{"compound": "Zr3PtSe6Te2", "space_group": "P3m1", "system": "P = 4.5 GPa", "method": "TASK", "density of states within about 0.4 eV of the Fermi energy [states/eV per atom]": 0.189}
{"compound": "Ni5CoFe6", "space_group": "P2/m", "method": "MS1", "density of states within about 0.4 eV of the Fermi energy [states/eV per atom]": 0.692, "spin polarization near EF [%]": -48.91, "maximum local spin moment [Bohr magnetons]": 2.765}
{"compound": "URuB4", "space_group": "Cmmm", "system": "+2% uniaxial strain along [001]", "method": "HSEsol", "density of states within about 0.4 eV of the Fermi energy [states/eV per atom]": 0.347}
{"compound": "CoNiSi", "space_group": "Pnma", "method": "vdW-DF-C09", "density of states within about 0.4 eV of the Fermi energy [states/eV per atom]": 0.790}
{"compound": "NbSi2C3", "space_group": "P3m1", "method": "MS2", "density of states within about 0.4 eV of the Fermi energy [states/eV per atom]": 0.216}
{"compound": "Cr2MnGeS6", "space_group": "R3", "system": "R3 configuration, 75% heteroatomic pairs", "method": "r2SCAN-L", "density of states within about 0.4 eV of the Fermi energy [states/eV per atom]": 0.349, "spin polarization near EF [%]": 35.29, "maximum local spin moment [Bohr magnetons]": 4.013}
{"compound": "Ni2NpSi2", "space_group": "I4/mmm", "method": "DFT-HSE06", "density of states within about 0.4 eV of the Fermi energy [states/eV per atom]": 0.547, "maximum local spin moment [Bohr magnetons]": 3.156}
{"compound": "Nb3TaS5Te3", "space_group": "P3m1", "method": "DFT (LDA)", "density of states within about 0.4 eV of the Fermi energy [states/eV per atom]": 0.698}
{"compound": "Ta2Nb2MoP5", "space_group": "P-6m2", "system": "-1.5% uniaxial strain along [11-20]", "method": "DFT-r2SCAN", "density of states within about 0.4 eV of the Fermi energy [states/eV per atom]": 0.285, "strain energy [meV per atom]": 2.807, "uniaxial tensile stress (negative in compression) [GPa]": -3.810}
{"compound": "Co3Al3Ti2", "space_group": "R-3m", "method": "DFT (LDA)", "remark": "doubtful: the average over energy may be far from the value at the Fermi level itself, and can even change the other way", "density of states within about 0.4 eV of the Fermi energy [states/eV per atom]": 0.773}
{"compound": "Ta2Ba3O3S4", "space_group": "P6_3", "method": "r2SCAN+rVV10", "density of states within about 0.4 eV of the Fermi energy [states/eV per atom]": 0.284}
{"compound": "ordered In2.5Ga0.5Se4", "space_group": "I-4", "system": "using the In5GaS8 cell parameters", "method": "WC", "density of states within about 0.4 eV of the Fermi energy [states/eV per atom]": 0.206}
{"compound": "AlSe2", "space_group": "Pa-3", "method": "OFR2", "density of states within about 0.4 eV of the Fermi energy [states/eV per atom]": 0.617}
{"compound": "Ba2Ni3PtP8", "space_group": "P-4m2", "method": "DFT (LDA)", "density of states within about 0.4 eV of the Fermi energy [states/eV per atom]": 0.363}
{"compound": "Ag3Sr", "space_group": "Pnma", "method": "DFT-PBEsol", "density of states within about 0.4 eV of the Fermi energy [states/eV per atom]": 0.394, "energy relative to the R-3m phase [meV per atom]": -35.55}
{"compound": "InIrSr", "space_group": "Pnma", "method": "BLYP", "density of states within about 0.4 eV of the Fermi energy [states/eV per atom]": 0.487}
{"compound": "RuCo", "space_group": "P-3m1", "method": "DFT (LDA)", "density of states within about 0.4 eV of the Fermi energy [states/eV per atom]": 1.745, "spin polarization near EF [%]": -29.89, "maximum local spin moment [Bohr magnetons]": 1.097}
{"compound": "Cu3RuF7", "space_group": "Cm", "method": "TASK", "density of states within about 0.4 eV of the Fermi energy [states/eV per atom]": 0.576, "spin polarization near EF [%]": -96.41, "maximum local spin moment [Bohr magnetons]": 0.673}
{"compound": "InAl2Ru12", "space_group": "I4/m", "method": "rSCAN", "remark": "doubtful: the average over energy may be far from the value at the Fermi level itself, and can even change the other way", "density of states within about 0.4 eV of the Fermi energy [states/eV per atom]": 1.124}
{"compound": "Ag2Cu2O3", "space_group": "I41/amd", "system": "at 3 GPa", "method": "WC", "remark": "doubtful", "density of states within about 0.4 eV of the Fermi energy [states/eV per atom]": 0.446, "maximum local spin moment [Bohr magnetons]": 0.000}
{"compound": "Bi2GaMgPd8Mn4", "space_group": "C2/m", "method": "HISS", "density of states within about 0.4 eV of the Fermi energy [states/eV per atom]": 0.253, "spin polarization near EF [%]": -6.10, "maximum local spin moment [Bohr magnetons]": 4.582}
{"compound": "CoPtFeMn", "space_group": "Imm2", "method": "HSE12s", "remark": "doubtful: it relaxed to a cell whose proportions differ from the given one's by over 8%", "density of states within about 0.4 eV of the Fermi energy [states/eV per atom]": 0.324, "maximum local spin moment [Bohr magnetons]": 4.470}
{"compound": "CuInLaTeSe2", "space_group": "Pm", "method": "DFT-r2SCAN", "density of states within about 0.4 eV of the Fermi energy [states/eV per atom]": 0.395}
{"compound": "Pb3SnMg2Fe6", "space_group": "Imm2", "system": "P = 9 GPa", "method": "DFT-HSE06", "density of states within about 0.4 eV of the Fermi energy [states/eV per atom]": 0.389, "spin polarization near EF [%]": -32.13, "maximum local spin moment [Bohr magnetons]": 2.861}
{"compound": "WMnB", "space_group": "P4/mbm", "method": "DFT-r2SCAN", "density of states within about 0.4 eV of the Fermi energy [states/eV per atom]": 0.566, "spin polarization near EF [%]": 18.80}
{"compound": "La2ScTe", "space_group": "Cmme", "system": "on the lattice of La2BiTe", "method": "DFT-PBEsol", "density of states within about 0.4 eV of the Fermi energy [states/eV per atom]": 1.565}
{"compound": "MoV4Ge3", "space_group": "I4/mcm", "method": "DFT-PBEsol", "density of states within about 0.4 eV of the Fermi energy [states/eV per atom]": 0.721, "polycrystalline shear modulus in the Voigt-Reuss-Hill approximation [GPa]": 116.4, "modulus of elasticity (Hill average) [GPa]": 292.1, "elastic stiffness coefficient c11 [GPa]": 406.7, "elastic stiffness coefficient c12 [GPa]": 111.4, "elastic stiffness coefficient c13 [GPa]": 103.0}
{"compound": "Ti2MgO4", "space_group": "Cmcm", "system": "(001) in-plane biaxial strain of -3%", "method": "DFT (LDA)", "density of states within about 0.4 eV of the Fermi energy [states/eV per atom]": 0.376}
{"compound": "TaHfK2O6", "space_group": "P4/mmm", "system": "P4/mmm configuration, 67% heteroatomic pairs", "method": "SCAN+rVV10", "density of states within about 0.4 eV of the Fermi energy [states/eV per atom]": 0.504}
{"compound": "Ga6Co5Fe", "space_group": "Immm", "method": "SOGGA", "density of states within about 0.4 eV of the Fermi energy [states/eV per atom]": 0.530}
{"compound": "AuSn3Nb8C4", "space_group": "Imm2", "method": "r2SCAN+SOC", "density of states within about 0.4 eV of the Fermi energy [states/eV per atom]": 0.484}
{"compound": "Ni2RuTi2Si5", "space_group": "I4mm", "system": "I4mm configuration, 69% heteroatomic pairs", "method": "DFT-r2SCAN", "density of states within about 0.4 eV of the Fermi energy [states/eV per atom]": 0.446, "relative energy vs. P4/mmm ordering [meV per atom]": 7.800}